First-principles data

According to r2SCAN+rVV10, K2Hg3Ta2S8 in C2 has a ΔEf of -0.9 eV per atom. According to r2SCAN meta-GGA, Ca1 La4 Mg2 in R-3m, #166 has a principal component of the electric field gradient at the calcium site of -0.34 ×10²¹ V/m², a ηQ(Ca) of 0.00, a magnitude of the Ca quadrupole coupling constant of 0.337 MHz, a position of the highest-frequency peak in the calcium NQR spectrum of 0.072 MHz, a principal component of the electric field gradient at the magnesium site of -0.22 ×10²¹ V/m² and a ηQ(Mg) of 0.00.